Calculated properties

DFT-r2SCAN predicts that La2 Pd2 Sr1 in P4/mbm, No. 127 has a volume-normalised absorption cross-section of a small spherical particle in water over 400–700 nm of 23 μm²/μm³ and a volume-normalised absorption cross-section of a small spherical particle in water over 700–1350 nm of 6.6 μm²/μm³.